Computed values

monoclinic Ti₈Si₈C [Pm], spin-unpolarized by r2SCAN meta-GGA -> density 4.26 g/cm³, cohesive energy 5.49 eV/atom, states at Fermi level 0.431 per eV per atom